Relaxed structures from a DFT study of C on Sb's site at the Al core of the 30° Shockley partial in AlSb (F-43m)

They can include metastable forms and reference structures, such as a clean host or a free molecule. Learned potentials proposed many of the starting structures, and made any amorphous part.

The defect in the dipole's cell (Al288CSb287, charge -1), relaxed in r2SCAN:
576
Lattice="23.3494 -21.4254 1.0394 22.1577 21.4254 -0.9375 0 0 17.4789" pbc="T T T"
Sb 13.588 10.309 -0.432
Al 31.294 11.136 -0.331
Al 16.141 11.152 -0.271
Sb 16.164 13.829 -0.251
Sb 18.73 6.69 -0.211
Sb 26.316 6.66 -0.177
Al 28.835 7.537 -0.239
Al 21.262 7.565 -0.174
Sb 21.227 10.24 -0.192
Sb 28.793 10.214 -0.242
Al 23.753 11.121 -0.186
Sb 23.747 13.798 -0.151
Al 18.698 14.71 -0.169
Al 26.267 14.684 -0.182
Sb 23.881 3.102 -0.087
Al 18.806 4.018 -0.136
Al 26.4 3.985 -0.117
Sb 18.717 17.388 -0.115
Sb 26.286 17.362 -0.101
Al 21.271 18.281 -0.062
Al 24.02 0.429 0.046
Sb 14.12 -0.482 0.139
Al 16.577 0.466 0.052
Al 29.372 -3.131 0.213
Sb 34.452 -3.901 0.298
Al 14.145 -3.165 0.303
Al 11.684 -6.867 0.5
Al 34.463 -6.588 0.502
Sb 11.711 -4.235 0.509
Sb 9.134 -7.632 0.641
Al 6.632 -3.149 0.769
Al 36.997 -3.109 0.864
Sb 6.69 -0.454 0.928
Al 4.238 0.486 1.04
Sb 44.863 -0.463 1.149
Al 42.353 0.436 1.202
Sb 4.602 3.143 1.319
Sb 37.174 -0.44 1.359
Al 7.171 4.018 1.395
Sb 7.235 6.697 1.496
Al 37.577 4.059 1.599
Sb 37.62 6.727 1.649
Al 9.786 7.562 1.702
Sb 12.438 3.086 1.826
Sb 35.071 3.244 1.809
Al 32.589 7.611 1.803
Sb 32.568 10.275 1.83
Al 12.34 11.192 1.758
Al 14.964 4.029 1.95
Sb 30.107 6.642 1.93
Sb 14.9 6.709 1.858
Sb 17.42 10.257 1.927
Sb 10.433 -0.665 1.998
Al 30.188 3.954 1.985
Sb 22.53 6.671 2.02
Al 25.054 7.55 2.009
Al 17.444 7.581 1.957
Sb 25.012 10.226 1.996
Al 19.954 11.138 1.987
Al 27.533 11.103 1.952
Sb 19.964 13.816 2.019
Sb 27.516 13.779 1.986
Al 22.492 14.701 2.042
Sb 32.745 -0.471 2.126
Sb 20.083 3.117 2.074
Sb 27.671 3.09 2.069
Al 22.611 3.996 2.088
Sb 22.524 17.379 2.121
Al 25.055 18.279 2.107
Sb 25.329 -0.466 2.224
Al 27.847 0.416 2.183
Sb 17.739 -0.44 2.299
Al 20.253 0.448 2.252
Al 12.818 0.457 2.254
Sb 20.384 -18.308 2.385
Al 22.903 -17.396 2.352
Sb 22.986 -14.719 2.439
Sb 22.966 -4.012 2.375
Al 17.89 -3.116 2.411
Al 25.502 -3.136 2.373
Al 17.97 -13.811 2.501
Al 25.514 -13.824 2.451
Sb 17.979 -11.137 2.531
Sb 25.547 -11.146 2.483
Al 28.081 -10.258 2.531
Al 20.496 -10.248 2.483
Sb 20.479 -7.572 2.467
Sb 28.082 -7.582 2.503
Al 23.003 -6.687 2.451
Sb 15.385 -4.026 2.503
Sb 30.588 -4.017 2.485
Al 33.116 -3.094 2.476
Al 15.423 -6.704 2.552
Al 30.62 -6.693 2.579
Al 10.393 -3.281 2.62
Al 35.056 0.701 2.619
Sb 33.163 -11.169 2.689
Al 12.936 -10.292 2.674
Sb 12.923 -7.626 2.71
Sb 35.709 -7.542 2.735
Al 7.868 -6.756 2.84
Sb 7.875 -4.09 2.905
Al 38.259 -6.699 2.975
Sb 38.306 -4.023 3.045
Al 8.153 0.461 3.002
Al 40.862 -3.15 3.154
Sb 3.062 -0.462 3.229
Al 0.564 0.454 3.286
Sb 41.14 -0.48 3.386
Al 38.643 0.39 3.48
Sb 8.496 3.087 3.564
Sb 38.797 3.093 3.742
Al 11.074 3.923 3.945
Sb 11.071 6.626 3.918
Al 36.37 7.601 3.856
Al 33.876 4.168 4.005
Sb 33.832 6.81 3.994
Al 13.605 7.57 4.03
Sb 13.604 10.262 3.973
Al 31.308 11.135 4.034
Al 28.85 7.535 4.126
Sb 28.803 10.216 4.123
Al 16.146 11.142 4.107
Sb 16.166 13.822 4.136
Sb 16.251 3.134 4.182
Sb 31.439 3.084 4.18
Al 18.794 4.009 4.237
Sb 18.72 6.684 4.16
Sb 26.328 6.658 4.19
Al 21.254 7.566 4.196
Sb 21.221 10.243 4.177
Al 23.75 11.127 4.183
Sb 23.753 13.807 4.219
Al 18.704 14.701 4.214
Al 26.277 14.695 4.187
Sb 23.892 3.1 4.28
Al 26.409 3.981 4.254
Sb 18.753 17.377 4.309
Sb 26.314 17.378 4.268
Al 21.287 18.278 4.333
Sb 21.559 -0.453 4.424
Sb 29.04 -0.471 4.428
Al 24.072 0.428 4.407
Al 31.545 0.387 4.351
Al 16.41 0.466 4.448
Sb 24.153 -18.293 4.532
Al 26.69 -17.386 4.55
Al 19.137 -17.406 4.59
Sb 26.776 -14.709 4.64
Al 21.728 -13.824 4.633
Sb 24.269 -7.578 4.647
Sb 19.176 -4.012 4.589
Sb 26.76 -4.025 4.599
Al 21.698 -3.125 4.559
Al 29.291 -3.131 4.647
Sb 13.88 -0.46 4.564
Sb 19.211 -14.723 4.67
Al 29.316 -13.819 4.71
Sb 21.752 -11.144 4.666
Sb 29.359 -11.138 4.732
Al 16.724 -10.255 4.729
Al 24.277 -10.254 4.665
Sb 16.704 -7.583 4.72
Al 19.218 -6.687 4.655
Al 26.803 -6.699 4.677
Al 14.1 -3.133 4.675
Sb 14.218 -11.165 4.825
Sb 31.919 -7.554 4.798
Sb 34.473 -3.903 4.805
Al 31.901 -10.245 4.852
Al 11.625 -6.697 4.877
Al 34.454 -6.606 4.892
Sb 11.59 -3.996 4.892
Sb 9.127 -7.619 5.009
Al 6.687 -3.154 5.136
Al 37.057 -3.105 5.241
Sb 6.961 -0.47 5.242
Al 35.12 0.705 5.236
Al 4.427 0.454 5.372
Sb 44.81 -0.464 5.554
Al 42.311 0.446 5.627
Sb 37.439 -0.479 5.701
Sb 4.628 3.128 5.679
Al 7.187 4.008 5.745
Sb 7.244 6.69 5.854
Al 37.607 4.074 5.951
Sb 37.631 6.738 6.022
Sb 35.119 3.226 6.134
Al 9.791 7.562 6.067
Al 12.339 11.193 6.136
Sb 12.398 3.061 6.223
Al 32.582 7.624 6.204
Sb 32.566 10.284 6.211
Al 14.941 4.006 6.34
Sb 14.887 6.694 6.257
Sb 30.101 6.651 6.314
Al 17.435 7.569 6.333
Sb 17.416 10.246 6.306
Al 27.532 11.099 6.317
Sb 20.089 3.118 6.437
Al 30.176 3.965 6.364
Sb 22.532 6.67 6.383
Al 25.056 7.549 6.372
Sb 25.011 10.224 6.361
Al 19.952 11.131 6.363
Sb 19.965 13.809 6.4
Sb 27.511 13.774 6.358
Al 22.494 14.699 6.414
Sb 32.986 -0.412 6.506
Sb 27.663 3.091 6.452
Al 22.614 3.996 6.451
Sb 22.529 17.377 6.511
Al 25.061 18.284 6.476
Sb 25.305 -0.468 6.63
Sb 17.767 -0.447 6.596
Al 20.273 0.448 6.58
Al 27.815 0.417 6.615
Al 22.899 -17.392 6.73
Sb 20.377 -18.299 6.765
Sb 22.984 -14.714 6.812
Al 25.511 -13.813 6.825
Sb 20.478 -7.57 6.845
Al 23.003 -6.686 6.829
Sb 15.387 -4.033 6.84
Sb 22.965 -4.012 6.767
Al 17.891 -3.121 6.758
Al 25.502 -3.136 6.786
Al 12.665 0.439 6.808
Al 17.979 -13.805 6.872
Sb 17.983 -11.132 6.908
Sb 25.55 -11.136 6.854
Al 20.499 -10.245 6.859
Al 28.085 -10.247 6.907
Sb 28.093 -7.568 6.878
Al 15.429 -6.709 6.905
Sb 30.615 -3.993 6.875
Al 12.938 -10.298 7.009
Sb 12.927 -7.633 7.004
Al 30.635 -6.675 6.969
Al 33.146 -3.055 6.981
Sb 33.164 -11.17 7.063
Sb 35.704 -7.542 7.119
Al 7.862 -6.767 7.218
Al 10.367 -3.276 7.193
Sb 7.854 -4.104 7.309
Al 38.251 -6.694 7.357
Sb 38.291 -4.016 7.451
Al 40.843 -3.138 7.547
Sb 3.11 -0.455 7.531
Al 0.608 0.455 7.616
Al 7.995 0.493 7.557
Sb 10.366 -0.656 7.808
Sb 41.052 -0.461 7.809
Al 38.548 0.467 7.957
Sb 8.459 3.123 7.956
Sb 38.784 3.143 8.133
Al 36.366 7.605 8.229
Al 11.053 3.945 8.329
Al 33.867 4.055 8.343
Sb 11.062 6.647 8.296
Sb 33.853 6.727 8.351
Al 13.591 7.607 8.416
Sb 13.583 10.313 8.379
Al 31.294 11.137 8.407
Sb 16.277 3.125 8.549
Sb 18.73 6.689 8.53
Al 28.833 7.541 8.499
Sb 21.227 10.239 8.547
Sb 28.792 10.217 8.494
Al 16.142 11.147 8.482
Sb 16.163 13.823 8.51
Sb 31.42 3.068 8.559
Al 18.806 4.017 8.603
Al 26.398 3.986 8.628
Sb 26.315 6.661 8.561
Al 21.263 7.564 8.563
Al 23.753 11.121 8.552
Sb 23.747 13.798 8.591
Al 18.697 14.707 8.588
Al 26.267 14.684 8.557
Sb 26.286 17.362 8.641
Al 31.697 0.383 8.718
Sb 23.88 3.102 8.652
Sb 18.711 17.383 8.712
Al 21.268 18.28 8.718
Sb 21.502 -0.452 8.803
Sb 29.154 -0.466 8.786
Al 24.019 0.429 8.789
Al 16.576 0.466 8.789
Sb 24.164 -18.292 8.899
Al 26.701 -17.386 8.909
Al 21.664 -3.124 8.928
Sb 14.119 -0.481 8.877
Al 19.141 -17.398 8.975
Sb 19.214 -14.717 9.046
Sb 26.782 -14.709 9.002
Al 21.731 -13.819 9.008
Sb 21.761 -11.14 9.038
Al 24.287 -10.246 9.04
Sb 24.282 -7.569 9.018
Al 19.2 -6.685 9.026
Sb 19.144 -4.009 8.959
Sb 26.825 -4.005 8.994
Al 14.144 -3.165 9.039
Al 29.324 -13.825 9.074
Sb 29.362 -11.142 9.101
Al 16.71 -10.256 9.1
Sb 16.684 -7.58 9.093
Al 26.816 -6.681 9.053
Al 29.392 -3.126 9.084
Sb 14.194 -11.145 9.197
Al 31.899 -10.233 9.222
Sb 31.919 -7.545 9.186
Al 11.684 -6.866 9.237
Sb 11.711 -4.234 9.245
Al 34.463 -6.603 9.288
Sb 34.447 -3.915 9.338
Sb 9.133 -7.631 9.378
Al 6.632 -3.149 9.51
Al 37.01 -3.089 9.638
Sb 6.69 -0.454 9.671
Al 4.239 0.49 9.784
Sb 44.877 -0.464 9.907
Al 42.372 0.437 9.973
Sb 37.178 -0.419 10.08
Sb 4.605 3.148 10.06
Al 7.173 4.027 10.136
Sb 7.239 6.708 10.238
Al 37.579 4.055 10.363
Sb 37.622 6.724 10.396
Al 9.789 7.579 10.448
Sb 35.067 3.255 10.537
Al 32.588 7.615 10.541
Al 12.31 11.281 10.548
Sb 12.44 3.084 10.568
Sb 14.906 6.704 10.612
Sb 32.568 10.278 10.568
Sb 10.433 -0.664 10.736
Al 14.967 4.024 10.695
Al 30.176 3.982 10.742
Sb 30.1 6.663 10.675
Al 17.447 7.58 10.701
Al 25.053 7.552 10.746
Sb 25.013 10.226 10.733
Sb 17.424 10.256 10.676
Al 19.959 11.133 10.73
Al 27.533 11.106 10.689
Sb 27.519 13.781 10.724
Sb 20.081 3.117 10.811
Sb 27.666 3.095 10.814
Al 22.607 3.997 10.824
Sb 22.53 6.671 10.757
Sb 19.965 13.809 10.769
Al 22.493 14.697 10.787
Al 27.842 0.42 10.943
Sb 22.535 17.374 10.879
Al 25.063 18.28 10.853
Sb 32.831 -0.665 10.958
Sb 25.322 -0.462 10.969
Sb 17.736 -0.443 11.035
Al 20.248 0.448 10.988
Al 12.819 0.456 10.994
Sb 20.388 -18.306 11.139
Al 22.907 -17.393 11.1
Sb 22.949 -4.013 11.12
Al 17.886 -3.118 11.146
Al 25.48 -3.134 11.131
Sb 22.991 -14.715 11.182
Al 17.97 -13.811 11.245
Al 25.519 -13.817 11.194
Sb 25.556 -11.14 11.226
Al 20.495 -10.248 11.224
Sb 20.476 -7.573 11.207
Sb 28.092 -7.57 11.249
Al 22.999 -6.687 11.192
Sb 15.382 -4.027 11.239
Sb 17.978 -11.138 11.273
Al 28.09 -10.244 11.278
Al 15.423 -6.704 11.29
Sb 30.76 -3.994 11.318
Al 35.044 0.72 11.349
Sb 33.164 -11.147 11.438
Al 12.937 -10.291 11.412
Sb 12.922 -7.625 11.448
Al 30.625 -6.658 11.362
Al 10.396 -3.28 11.358
Sb 35.647 -7.421 11.579
Al 7.87 -6.756 11.579
Sb 7.88 -4.09 11.642
Al 38.224 -6.681 11.712
Al 8.156 0.464 11.74
Al 33.457 -3.314 11.833
Sb 38.164 -4.016 11.872
Al 40.761 -3.143 11.954
Sb 3.067 -0.46 11.975
Al 0.571 0.459 12.039
Sb 41.107 -0.48 12.135
Al 38.582 0.327 12.264
Sb 8.499 3.092 12.303
Sb 38.776 3.049 12.503
Al 36.367 7.605 12.597
Al 11.076 3.927 12.684
Al 33.868 4.17 12.738
Sb 11.073 6.633 12.657
Sb 33.829 6.812 12.731
Sb 13.602 10.284 12.712
Al 13.603 7.586 12.77
Al 31.309 11.136 12.774
Al 16.144 11.162 12.846
Sb 16.256 3.125 12.921
Sb 31.439 3.074 12.907
Sb 18.724 6.681 12.9
Sb 26.324 6.665 12.929
Al 21.257 7.562 12.935
Al 28.842 7.552 12.867
Sb 21.228 10.238 12.917
Sb 28.8 10.228 12.864
Al 23.755 11.124 12.923
Sb 16.144 13.84 12.877
Al 26.282 14.693 12.926
Sb 23.884 3.105 13.018
Al 18.796 4.007 12.977
Al 26.4 3.989 12.991
Sb 23.76 13.802 12.958
Al 18.685 14.697 12.953
Sb 26.329 17.376 13.006
Al 24.056 0.433 13.142
Al 31.57 0.369 13.057
Sb 18.73 17.372 13.051
Al 21.27 18.28 13.072
Sb 21.547 -0.453 13.162
Sb 29.054 -0.484 13.162
Al 16.411 0.459 13.188
Sb 24.162 -18.286 13.277
Al 19.115 -17.425 13.34
Al 26.7 -17.37 13.292
Sb 19.161 -4.014 13.328
Sb 26.759 -4.025 13.335
Al 21.678 -3.125 13.297
Sb 13.88 -0.463 13.304
Sb 19.204 -14.737 13.412
Sb 26.794 -14.689 13.381
Al 21.721 -13.83 13.374
Sb 21.749 -11.15 13.406
Al 24.275 -10.256 13.405
Sb 24.264 -7.58 13.386
Al 19.214 -6.688 13.394
Al 26.796 -6.697 13.415
Al 29.305 -3.156 13.382
Al 14.101 -3.135 13.415
Al 29.336 -13.78 13.451
Sb 29.401 -11.088 13.472
Al 16.721 -10.255 13.469
Sb 16.7 -7.583 13.459
Sb 32.024 -7.427 13.538
Sb 14.215 -11.162 13.564
Al 31.949 -10.143 13.591
Al 11.626 -6.696 13.616
Al 34.447 -6.005 13.613
Sb 11.59 -3.996 13.631
C 34.453 -3.948 13.581
Sb 9.129 -7.619 13.749
Al 36.42 -3.316 13.878
Al 6.698 -3.154 13.874
Sb 6.968 -0.469 13.981
Al 35.118 0.743 13.958
Al 4.436 0.459 14.113
Sb 44.794 -0.462 14.294
Sb 37.306 -0.666 14.409
Al 42.286 0.437 14.37
Sb 4.636 3.133 14.418
Al 7.192 4.018 14.482
Sb 7.252 6.703 14.591
Al 37.6 4.08 14.692
Sb 37.628 6.742 14.762
Al 9.796 7.583 14.8
Al 12.32 11.289 14.828
Sb 35.112 3.246 14.874
Al 32.582 7.621 14.944
Sb 12.399 3.058 14.96
Sb 14.894 6.684 14.981
Sb 30.097 6.66 15.046
Sb 17.419 10.249 15.038
Sb 32.566 10.282 14.952
Sb 33.022 -0.514 15.147
Al 14.945 3.999 15.073
Al 30.168 3.977 15.075
Sb 22.532 6.671 15.126
Al 25.056 7.55 15.114
Al 17.438 7.571 15.068
Sb 25.012 10.224 15.103
Al 19.956 11.129 15.098
Al 27.532 11.102 15.061
Sb 19.967 13.805 15.129
Sb 27.513 13.775 15.1
Al 22.495 14.696 15.149
Al 33.4 -3.228 15.162
Sb 20.088 3.117 15.179
Sb 27.657 3.095 15.181
Al 22.613 3.997 15.193
Sb 22.543 17.374 15.23
Al 25.07 18.284 15.206
Sb 17.765 -0.449 15.338
Al 20.27 0.448 15.322
Al 27.797 0.42 15.319
Sb 25.289 -0.467 15.357
Sb 20.373 -18.308 15.507
Al 22.895 -17.393 15.47
Sb 22.946 -4.015 15.498
Sb 30.737 -3.978 15.538
Al 17.888 -3.122 15.502
Al 25.476 -3.137 15.5
Al 12.666 0.438 15.547
Sb 22.983 -14.715 15.55
Al 17.976 -13.805 15.61
Al 25.511 -13.81 15.562
Sb 17.98 -11.133 15.646
Sb 25.554 -11.134 15.591
Al 20.496 -10.246 15.597
Al 28.091 -10.239 15.641
Sb 20.473 -7.572 15.584
Sb 28.098 -7.564 15.61
Al 15.428 -6.709 15.645
Al 22.996 -6.689 15.566
Sb 15.384 -4.034 15.582
Al 12.936 -10.295 15.748
Sb 12.925 -7.631 15.744
Al 30.633 -6.649 15.67
Sb 33.172 -11.143 15.791
Sb 35.657 -7.419 15.755
Al 10.371 -3.276 15.934
Al 7.865 -6.768 15.958
Sb 7.859 -4.105 16.05
Al 38.214 -6.661 16.099
Sb 38.134 -3.991 16.061
Al 40.732 -3.142 16.23
Sb 3.11 -0.454 16.265
Al 0.606 0.455 16.348
Al 7.999 0.493 16.295
Sb 10.368 -0.657 16.55
Sb 40.988 -0.469 16.53
Al 38.447 0.403 16.632
Sb 8.46 3.124 16.692
Sb 38.758 3.095 16.856
Sb 11.063 6.648 17.025
Al 36.362 7.609 16.965
Al 11.054 3.946 17.063
Al 33.868 4.047 17.089
Sb 33.852 6.722 17.093
Al 13.594 7.606 17.124
Sb 31.417 3.06 17.249
Al 31.664 0.375 17.305
Sb 16.277 3.125 17.287
Sb 21.503 -0.452 17.544
Sb 29.128 -0.468 17.48
Sb 24.166 -18.293 17.633
Al 26.703 -17.386 17.646
Al 19.114 -17.418 17.706
Sb 26.783 -14.709 17.739
Al 21.721 -13.828 17.744
Sb 19.144 -4.009 17.702
Sb 26.812 -4.014 17.682
Al 21.665 -3.124 17.668
Sb 19.203 -14.732 17.781
Al 29.325 -13.825 17.812
Sb 21.756 -11.147 17.775
Sb 29.364 -11.142 17.836
Al 16.708 -10.255 17.839
Al 24.282 -10.252 17.774
Sb 16.683 -7.58 17.833
Sb 24.277 -7.575 17.753
Al 19.2 -6.685 17.767
Al 26.811 -6.688 17.778
Sb 14.191 -11.142 17.935
Sb 31.923 -7.545 17.893
Al 31.901 -10.233 17.956
